{"formula": "TlAg2InCl6", "sg": "R3", "xc": "r²SCAN+rVV10 shifted to the HSE06 gap", "refractive index in the long-wavelength limit": 1.94, "high-frequency dielectric constant": 3.77, "refractive index at 589 nm": 1.99, "optical birefringence (λ → ∞)": 0.003, "birefringence (λ = 589 nm)": 0.004, "Abbe number Vd": 25}
{"formula": "Y2Se3", "sg": "P21/m", "xc": "r²SCAN+rVV10 shifted to the HSE06 gap", "refractive index in the long-wavelength limit": 2.49, "high-frequency dielectric constant": 6.19, "refractive index at 589 nm": 2.70, "optical birefringence (λ → ∞)": 0.116, "birefringence (λ = 589 nm)": 0.160, "direct absorption onset at α = 1 μm⁻¹ [eV]": 2.75}